First-principles data

Formula & System & Theory & Remark & Result \\
\hline
amorphous indium zinc oxide with an atomic In:Zn ratio of 2:1 & In atom (with a share of the trapped electrons; neighbours O at 2.05, 2.08 and 2.14 Å; nearest metal In at 2.78 Å; 5.04 Å from the defect) at interstitial H (charge -1; as a hydroxyl; nearest metals Zn at 2.4 Å, In at 2.5 Å, Zn at 2.8 Å, Zn at 2.8 Å and Zn at 2.9 Å) & LAK on r2SCAN geometries & such values missed their lab check, which had only other elements; a learned potential made the glass; it may ionize in a larger cell; metals trap two of the electrons, and in HSE06 such forms are almost never as stable as charge +1; includes a lasting rearrangement of the glass & ¹¹⁵In quadrupolar coupling constant C_Q -197 MHz; asymmetry η_Q of the quadrupole coupling tensor 0.86 \\
amorphous oxide with a metal composition of In:Ga:Zn = 5:1:6 & In atom (bonded to 6 O; to 5 O without the defect; 2.88 Å from the defect) at interstitial H (charge -1; as a hydroxyl; nearest metals Zn at 2.2 Å, Zn at 2.4 Å, In at 2.5 Å, Zn at 2.7 Å and In at 2.7 Å) & HSE06 on r2SCAN geometries & such values missed their lab check, which had only other elements; a learned potential made the glass; it may ionize in a larger cell; metals trap two of the electrons, and in HSE06 such forms are almost never as stable as charge +1; the sign means little, as η is near 1 & ¹¹⁵In quadrupolar coupling constant C_Q 231 MHz \\
amorphous indium gallium oxide with an atomic In:Ga ratio of 1:5 & In atom (bonded to 4 O; to 5 O without the defect; 2.22 Å from the defect) at an O vacancy holding one H (charge +1; as H on metal; the missing O was bonded to 1 In and 2 Ga; nearest metals Ga at 1.7 Å, In at 2.2 Å, Ga at 2.8 Å, Ga at 3.0 Å and Ga at 3.3 Å) & HSE06 on r2SCAN geometries & such values missed their lab check, which had only other elements; a learned potential made the glass; includes a lasting rearrangement of the glass & ¹¹⁵In quadrupolar coupling constant C_Q 145 MHz \\
amorphous In-Ga-Zn oxide (In:Ga:Zn = 3:1:1) & In atom (with a share of the trapped electrons; neighbours O at 2.16, 2.17, 2.30 and 2.36 Å; nearest metal Ga at 2.66 Å; 4.73 Å from the defect) at an O vacancy holding one H (charge -1; as H on metal; the missing O was bonded to 2 In and 1 Ga; nearest metals In at 2.0 Å, Ga at 2.2 Å, In at 2.3 Å, In at 3.4 Å and Ga at 3.6 Å) & r²SCAN & such values missed their lab check, which had only other elements; a learned potential made the glass; metals trap two of the electrons, and in HSE06 such forms are almost never as stable as charge +1 & ¹¹⁵In quadrupolar coupling constant C_Q -302 MHz; asymmetry η_Q of the quadrupole coupling tensor 0.41 \\
amorphous oxide with a metal composition of In:Ga:Zn = 2:3:1 & In atom (bonded to 5 O at 2.00 to 2.35 Å), undefected host, quenched structure no. 4 & LAK on r2SCAN geometries & such values missed their lab check, which had only other elements; a learned potential made the glass & ¹¹⁵In quadrupolar coupling constant C_Q -291 MHz \\
In2O3 in the amorphous state & In atom (bonded to 6 O at 2.09 to 2.34 Å), undefected host, quenched structure no. 7 & r2SCAN with semicore states & such values missed their lab check, which had only other elements; a learned potential made the glass & ¹¹⁵In quadrupolar coupling constant C_Q -285 MHz \\
amorphous indium zinc oxide with an atomic In:Zn ratio of 5:1 & In atom (bonded to 5 O; to 4 O without the defect; 2.85 Å from the defect) at an O vacancy (charge +2; the missing O was bonded to 4 In; nearest metals In at 2.3 Å, In at 2.7 Å, In at 2.7 Å, In at 2.9 Å and In at 3.5 Å) & r²SCAN & such values missed their lab check, which had only other elements; a learned potential made the glass; includes a lasting rearrangement of the glass; the sign means little, as η is near 1 & ¹¹⁵In quadrupolar coupling constant C_Q -218 MHz; asymmetry η_Q of the quadrupole coupling tensor 0.93 \\
amorphous indium gallium oxide with an atomic In:Ga ratio of 2:1 & In atom (bonded to 6 O; to 7 O without the defect; 2.38 Å from the defect) at an O vacancy (charge 0; the missing O was bonded to 2 In and 2 Ga; nearest metals Ga at 1.6 Å, In at 2.1 Å, Ga at 2.2 Å, In at 2.4 Å and Ga at 3.4 Å) & HSE06 on r2SCAN geometries & such values missed their lab check, which had only other elements; a learned potential made the glass; the structure isn't a minimum in HSE06 & ¹¹⁵In quadrupolar coupling constant C_Q -292 MHz \\